First-principles data

| Crystal | Space group | Method | Remark | ΔH_mix relative to GaSF (P3m1) and AlSF (P3m1) [meV atom⁻¹] |
|---|---|---|---|---|
| ordered Al0.75Ga0.25SF | #156 | PBEsol+D3(BJ) | doubtful: it includes the strain energy of another functional's geometry | 2.346 |